With MACE-MPA-0 (machine-learned potential), we obtain for TiAlBr6 in R-3 a volume of 27.2 Å³/atom. Calculations on HfZrO in P2/m with r2SCAN meta-GGA yield a volume of 15.6 Å³/atom. Calculations on Nb3TeI7 in P3m1 with PET-OMat-S+D3(BJ) (machine-learned potential) yield a volume of 31.5 Å³/atom. With PET-OMat-S (machine-learned potential), we obtain for CuInSn in R-3m a volume of 22.2 Å³/atom.